First-principles data

* pristine Ru(0001), pyridine adsorbed, 1.01 nm² of surface per supercell: r2SCAN+rVV10 shortest distance from the molecule's N to the surface's Ru 2.08 Å, shortest distance from the molecule's C to the surface's Ru 2.15 Å, relative lengthening of the molecule's most elongated C-N bond upon adsorption 4 %, net Bader charge on the adsorbed molecule -0.53 e
* amorphous-like RuO₂ layer on Ru(0001) with 3.8 surface OH per nm² (modelling Ru's native oxide), (dimethylamino)trimethylsilane adsorbed, 1.57 nm² of surface per supercell: r2SCAN+rVV10 (remark: includes a change of the surface's moments; includes a rearrangement of the surface; one patch of a glass that a learned potential made) shortest distance from the molecule's N to the surface's Ru 2.16 Å, relative lengthening of the molecule's most elongated Si-N bond upon adsorption 7 %, net Bader charge on the adsorbed molecule 0.31 e